Calculated properties

ordered Ir2Te1.25S1.75 (space group P1) was studied in r2SCAN-L (remark: doubtful: it includes the strain energy of another functional's geometry), where its alloy formation enthalpy from the Pbcn parent compounds Ir2S3 and Ir2Te3 equals 165.4 meV/atom.